First-principles data

VNbO4 (I-4m2), spins alternating (110) planes by HSEsol => theoretical band gap 0.4 eV